{"compound": "amorphous 1:3:6 indium-gallium-zinc oxide", "system": "O atom (of those within 4 Å) whose 1s level changes most at an O vacancy (charge 0)", "method": "r2SCAN with a full core hole", "remark": "such values missed their lab check; a learned potential made the glass; some sites may ionize in a larger cell; some sites include a lasting rearrangement of the glass", "mean O K-edge centroid energy for 17 sites (528–548 eV window, 1 eV broadening, calibrated against the experimental ZnO peak) [eV]": 538.62, "normalized first moment of the O K-edge XAS over 528–548 eV (1 eV broadening, energy axis aligned to the experimental ZnO peak, lowest of 17 sites) [eV]": 538.42, "centre of gravity of the oxygen K-edge X-ray absorption from 528 to 548 eV, with 1 eV broadening and the energy scale set by the measured ZnO peak, largest of 17 site values [eV]": 539.10, "O K-edge centroid scatter (1σ, 17 sites) [eV]": 0.19, "O K-edge XANES centroid over 528–548 eV, mean of the 3 sites coordinated to 2 Ga and 1 Zn, with 1 eV broadening and energies calibrated to the measured ZnO peak [eV]": 538.67, "O K-edge XANES centroid over 528–548 eV, mean of the 6 sites coordinated to 1 Ga and 3 Zn, with 1 eV broadening and energies calibrated to the measured ZnO peak [eV]": 538.69}
{"compound": "low-density amorphous InGaZnO4 (5.24 g/cm³)", "system": "hydroxyl's O at interstitial H (charge +1)", "method": "LAK with a full core hole on r2SCAN geometries", "remark": "such values missed their lab check; a learned potential made the glass; some sites aren't minima in HSE06; some sites include a lasting rearrangement of the glass", "O K-edge XANES centroid over 528–548 eV, mean of the 3 sites coordinated to 1 Ga and 1 Zn, with 1 eV broadening and energies calibrated to the measured ZnO peak [eV]": 539.33, "O K-edge XANES centroid over 528–548 eV, mean of the 3 sites coordinated to 2 In and 1 Zn, with 1 eV broadening and energies calibrated to the measured ZnO peak [eV]": 539.05, "O K-edge XANES centroid over 528–548 eV, mean of the 3 sites coordinated to 1 In and 1 Ga, with 1 eV broadening and energies calibrated to the measured ZnO peak [eV]": 539.55, "O K-edge XANES centroid over 528–548 eV, mean of the 3 sites coordinated to 1 In and 2 Zn, with 1 eV broadening and energies calibrated to the measured ZnO peak [eV]": 539.12, "O K-edge XAS onset shift vs. the same atom without the defect (mean of 16 sites) [eV]": 1.99, "shift of the O K-edge absorption threshold with respect to the same atom in the absence of the defect, minimum across 16 sites [eV]": 1.26}
{"compound": "amorphous 1:3:2 indium-gallium-zinc oxide", "system": "O atom (of those within 4 Å) whose 1s level changes most at an O vacancy (charge +2)", "method": "LAK with a full core hole on r2SCAN geometries", "remark": "such values missed their lab check; a learned potential made the glass; some sites include a lasting rearrangement of the glass", "O K-edge XAS centroid (528–548 eV, 1 eV broadening, calibrated to the measured ZnO peak, averaged over the 3 O sites bonded to 3 Ga) [eV]": 538.58, "centre of gravity of the oxygen K-edge absorption spectrum over 528–548 eV, with 1 eV broadening and calibration to the measured peak of ZnO, averaged across the 3 sites with 1 In, 2 Ga and 1 Zn as bonded neighbours [eV]": 538.61, "O K-edge XAS onset shift vs. the same atom without the defect (mean of 16 sites) [eV]": -0.14, "shift of the O K-edge absorption threshold with respect to the same atom in the absence of the defect, minimum across 16 sites [eV]": -1.45, "ΔE_onset (O K-edge XAS, same atom with defect minus without, max over 16 sites) [eV]": 0.75, "1σ scatter of the energy shift of the O K-edge XAS onset over 16 sites [eV]": 0.66}
{"compound": "In2O3 in the amorphous state", "system": "O atom (of those within 4 Å) whose 1s level changes most at an O vacancy (charge +2)", "method": "r2SCAN with a full core hole", "remark": "such values missed their lab check; a learned potential made the glass; some sites aren't minima in HSE06; some sites include a lasting rearrangement of the glass", "mean O K-edge centroid energy for 16 sites (528–548 eV window, 1 eV broadening, calibrated against the experimental ZnO peak) [eV]": 538.15, "normalized first moment of the O K-edge XAS over 528–548 eV (1 eV broadening, energy axis aligned to the experimental ZnO peak, lowest of 16 sites) [eV]": 537.78, "centre of gravity of the oxygen K-edge X-ray absorption from 528 to 548 eV, with 1 eV broadening and the energy scale set by the measured ZnO peak, largest of 16 site values [eV]": 538.50, "O K-edge centroid scatter (1σ, 16 sites) [eV]": 0.19, "O K-edge XAS centroid (528–548 eV, 1 eV broadening, calibrated to the measured ZnO peak, averaged over the 9 O sites bonded to 3 In) [eV]": 538.23, "O K-edge XAS centroid (528–548 eV, 1 eV broadening, calibrated to the measured ZnO peak, averaged over the 7 O sites bonded to 4 In) [eV]": 538.05}